Calculated properties

MS2 predicts that rhombohedral PbSnTe2 (11-20) [R3m] (4.4 Å film) (remark: doubtful: it includes the strain energy of another functional's geometry) has a surface energy of 0.29 J/m².
HISS predicts that orthorhombic CsBi2F7 (100) [Cmmm] (14.5 Å film) (remark: doubtful: it includes the strain energy of another functional's geometry) has a surface energy of 0.24 J/m².
r²SCAN+D3(BJ) predicts that monoclinic MgHg2Te3 (010) [Cc] (13.7 Å film) has a surface energy of 0.36 J/m².
HSE06 gives monoclinic CaMgAuIn (110) [C2/m] (8.2 Å film) (remark: doubtful: it includes the strain energy of another functional's geometry) a surface energy of 0.94 J/m².
PBEsol+D3(BJ) predicts that orthorhombic Cd5S3Se2 (100) [Imm2] (8.4 Å film) (remark: doubtful: it includes the strain energy of another functional's geometry) has a surface energy of 0.58 J/m².
r2SCAN gives trigonal Pd2Cu7 (11-20) [P-31m] (4.5 Å film) a surface energy of 1.71 J/m².
PET-OMAD-S (machine-learned potential) predicts that the (010) surface of ZrTe2 [C2/m] (7.7 Å film) has a surface energy of 0.93 J/m².
EAM (force field) predicts that tetragonal Al (110) [I4/mmm] (22.0 Å film) (remark: doubtful) has a surface energy of 0.95 J/m². As measured, Al (Fm-3m) has a mean surface energy of 0.98 J/m² (crystal-vapor).
PBEsol gives hexagonal ZnTe (10-10) [P63mc] (7.4 Å film) a surface energy of 0.38 J/m². Experiment gives ZnTe (F-43m) a surface energy of 0.56 J/m² ((110) face, fracture energy, fracture experiments).
PBEsol gives the (100) surface of Zr2Rh2In [P4/mbm] (11.2 Å film) a surface energy of 1.89 J/m².
r2SCAN gives hexagonal CaCuIn (10-10) [P-62m] (12.7 Å film) a surface energy of 0.95 J/m².
HSE06 gives the (101) surface of rutile SnO2 [P42/mnm] (5.3 Å film) a surface energy of 1.52 J/m².
HSE06 predicts that tetragonal SrYSe2F (101) [P4/nmm] (7.8 Å film) has a surface energy of 0.55 J/m².
HSE06 predicts that tetragonal Tl2ZnSnSe4 (100) [I-42m] (4.0 Å film) has a surface energy of 0.18 J/m².
MACE-MPA-0 (machine-learned potential) predicts that tetragonal CaY2O2 (101) [I4/mmm] (11.3 Å film) has a surface energy of 0.62 J/m².
HSE06 predicts that rhombohedral AgCrTe2 (11-20) [R-3m] (3.9 Å film) (remark: doubtful: it includes the strain energy of another functional's geometry) has a surface energy of 0.37 J/m².